## orthorhombic ZnSnHfN in Cmcm
GGA-PBEsol results
computed band gap: 0.00 eV

## Ru2NiGa3 in P4/mmm
GGA-PBEsol results
computed band gap: 0.00 eV

## BaTiF6 in R-3m, (11-20) surface, 14.8 Å film
HSE06 hybrid DFT results
computed band gap: 6.82 eV

## monoclinic In2Ag4SbAsSe8 in Cm
GW (G0W0@HSE06) results
computed band gap: 2.08 eV

## MnFe3Ni2 in P4mm, (110) surface, 6.0 Å film
HSE06 hybrid DFT results
computed band gap: 0.00 eV

## orthorhombic Au5PdCa6(010) surface in Cmmm, 22.6 Å thick film
HSE06 hybrid DFT results
computed band gap: 0.00 eV

## orthorhombic ordered Cd0.6Hg0.4S in Imm2
HSE06 hybrid DFT results
computed band gap: 1.30 eV

## monoclinic BiCuBaSe3(010) surface in P21/m, 4.2 Å thick film
r2SCAN meta-GGA results
computed band gap: 1.59 eV

## hexagonal Ga3Cu3Rh in P63/m
HSE06 hybrid DFT results
computed band gap: 0.00 eV

## tetragonal ZnPdSrGe2(100) surface in I-4m2, 8.5 Å thick film
HSE06 hybrid DFT results
computed band gap: 0.00 eV

## monoclinic TiLi2KCsSe4 in P2
HSE06 hybrid DFT results
computed band gap: 2.97 eV

## Ba2Sn3O8 in C2/m
HSE06 hybrid DFT results
computed band gap: 3.91 eV

## hexagonal CaHSBr(11-20) surface in P63mc, 10.8 Å thick film
DFT-LDA results
computed band gap: 3.76 eV

## tetragonal AgCoHf4(110) surface in P4/mmm, 8.9 Å thick film
DFT-LDA results
computed band gap: 0.00 eV

## orthorhombic SnTiS3Se in Imm2
r2SCAN+SOC results
computed band gap: 0.00 eV

## BiAu, (110) film, roughly 10 Å in thickness, outermost Au sites occupied by Ag
HSE06 hybrid DFT results
computed band gap: 0.00 eV

## Nb5Co5RuPt in Imm2
HSE06 hybrid DFT results
computed band gap: 0.00 eV

## monoclinic B4P2AsSb in Cm
GGA-PBEsol results
computed band gap: 0.62 eV

## monoclinic ordered In0.4Al0.6As(010) surface in Cm, 6.2 Å thick film
HISS results
computed band gap: 1.27 eV

## rhombohedral TaSe2H in R3m, sheet, 1-layer-thick film
r2SCAN+D3(BJ) results
computed band gap: 2.76 eV

## tetragonal Ni4Ti(110) surface in I4/m, 15.9 Å thick film
r2SCAN meta-GGA results
computed band gap: 0.00 eV

## orthorhombic Cu3InO2(110) surface in Cmce, 4.6 Å thick film
HSEsol results
computed band gap: 1.96 eV

## tetragonal Ni4Ru(110) surface in I4/m, 4.0 Å thick film
GGA-PBEsol results
computed band gap: 0.00 eV

## YbVO3 in Pnma, (001) surface, 10.3 Å film
HSE06 hybrid DFT results
computed band gap: 0.00 eV